Calculated properties

Cu₂CdSiS₄ (I4̄2m) | r²SCAN (remark: signs depend on the cell's orientation) | ions' part of the Pockels coefficient (r41): 0.99 pm/V | ions' part of the Pockels coefficient (r63): 0.56 pm/V